Computed values

Formula & Space group & System & Theory & Remark & Result \\
\hline
one He atom on free-standing monolayer 1H-MoS2 with O in place of one S of the upper face & - & - & RPBE-D3(0) on r2SCAN+rVV10 geometries & r2SCAN+rVV10 missed its lab check on the few such cases measured; partly strain, at r2SCAN+rVV10's lattice constant & saddle-point energy for passage through the sheet, referenced to the gas phase 5.68 eV; activation energy E$_a$ for passing through the sheet, starting from the upper-side physisorption well 5.71 eV \\
Ru$_{48}$Mo$_{12}$N$_{40}$ with an amorphous structure & - & liquid-quenched, without atomic vibrations & LDA + Kubo-Greenwood on PBEsol geometries & the same calculation in r2SCAN missed its lab check on glasses; some light atoms bonded to each other; not fully relaxed; a learned potential made the glass & residual resistivity 182 micro-ohm cm \\
Ru(10$\bar{1}$0) with a terrace Cl coverage of 1.1 nm⁻² & - & etch step *RuO + *Cl → RuOCl(g) (the Ru is an adatom, and takes Cl from the terrace), lateral cell area of 0.92 nm² & transition-state theory on r2SCAN+rVV10 & not checked against measurements; r2SCAN+rVV10's magnetism here may be an artefact; the products lie above the transition state; the saddle may be that of another motion & log10[k(25 °C)/s⁻¹] for crossing the barrier 5.3; log10[k(250 °C)/s⁻¹] for crossing the barrier 8.5; log10[k(600 °C)/s⁻¹] for crossing the barrier 10.1 \\
titanium aluminum nitride (Ti$_2$AlN) & P6$_3$/mmc & Os replacing Ti (OsTi) & r²SCAN & - & partial charge on osmium from Bader analysis -1.81 e; Os magnetic moment 0 Bohr magnetons; relaxation volume ΔV$_{rel}$ -4.0 Å3; minimum Os-N distance 2.20 angstrom; minimum Os-Al distance 2.65 angstrom \\
antimony-doped R3m InGaZnO$_4$ with a dopant concentration of 1.4×10²¹ cm⁻³ (11.1% of the gallium sites) & - & Ga/Zn layer-ordered crystal, periodic neutral dopants on C$_s$ sites, pristine r2SCAN cell, no SOC & HSE06 on r2SCAN geometries & not checked against measurements; another form is close in energy, and other methods may prefer it; the conduction band edge is ill-defined & energy of the lowest split conduction-band-edge level in the doped crystal relative to the undoped edge -1.208 eV; unfolded spectral weight of the lowest component of the split conduction band minimum 55 %; energy shift on doping of the second-lowest component of the split conduction band minimum 0.813 eV; spectral weight of the first excited sublevel of the split conduction band minimum (CBM) 44 % \\
SiH$_4$(ads) → SiH$_3$(ads) + H(ads) on Si-terminated tetragonal WSi$_2$(112), CH$_3$-precovered at 4.8 nm⁻² & - & simulation cell of 1.24 nm² in the surface plane & harmonic transition-state theory on rev-vdW-DF2 & this method missed its lab check on clean surfaces' barriers; the saddle is mainly another motion than the bond's breaking & log10 k$_f$(200 °C) in s⁻¹ 2.6; log10 k$_f$(300 °C) in s⁻¹ 3.9; log10 k$_f$(400 °C) in s⁻¹ 4.9; common logarithm of the rate constant of the back reaction in s⁻¹ per site, at 300 °C and unit coverages 3.7; common logarithm of the reaction probability per surface collision from the gas phase at 300 °C, layer blocking not included -8.7 \\
w-aluminium nitride & - & Ga replacing Al complexed with Hf replacing Al (GaAl–HfAl), charge 0, spin 1/2, about C1 symmetry, nucleus: N with 4 Al at 1.87 to 1.90 Å, 3.56 Å from the atom with the most spin & r2SCAN on HSE06 geometries & in a test radical the isotropic part was over 25% off the all-electron value & a$_{iso}$(¹⁴N) 28.6 MHz; nitrogen-14 anisotropic hyperfine parameter (A∥ − a)/2 1.91 MHz \\
α-cristobalite SiO$_2$(101) slab bearing 4.9 single silanols (≡Si-OH) per square nanometer of surface & - & band of the bend of OH bonded to Si (mixed with the Si-O stretch of OH bonded to Si; motion of the slab's own bonds; the higher in wavenumber of 2 such; one mode per cell) at the reacting site after the step Mg-O-H* + HfCl4 → Mg-O-HfCl3* + HCl (earlier: MgCp2 binds at O-H and loses Cp as CpH, then H2O replaces the grafted group's Cp with OH, releasing CpH), lateral cell size 1.6 nm² & rev-vdW-DF2 & not checked against measurements; the product may have lower forms & per-cell infrared absorption intensity for light polarized normal to the surface 16 km/mol \\
an α-In2Se3-type monolayer of In2S2Se (S-In-Se-In-S from the bottom) & - & in a form with sixfold metals and the middle anion centred (AbCaB), on its own relaxed lattice & PBEsol & not checked against measurements & total energy minus that of the polar structure -85.31 meV per 5-atom cell \\
wurtzite BeO & P63mc & B on Be's site, net spin 0 μB at charge -3 and 1 μB at charge -4, in a metastable form at charge -4 & HSE06 & the same atoms are lower as another defect; an unsure charge correction; one vibration describes it poorly; such barriers missed their lab check, and real ones can be far lower & classical activation energy for electron capture at charge -3, from the CC diagram 0.46 eV; Marcus barrier for electron capture in charge state -3 0.36 eV \\
stack of two WSSe monolayers with opposing dipoles (S-W-Se/Se-W-S) in the AbA BcB arrangement & - & +2% equibiaxial strain, bottom-up stacking notation, uppercase anions & rev-vdW-DF2 & not checked against measurements & valence-band maximum (VBM) vs. vacuum above the slab -5.772 eV; E$_{CBM}$ − E$_{vac}$ (top side) -4.613 eV \\
single Ti adatom on a free-standing 2H WSe$_2$ monolayer with 2% in-plane biaxial compression & - & - & rev-vdW-DF2 & such values missed their lab check & ε(2+/1+) − E$_v$ -0.37 eV; E$_c$ − ε(2+/1+) 1.92 eV; position of the +2/+1 defect transition level relative to E$_{vac}$ -5.61 eV \\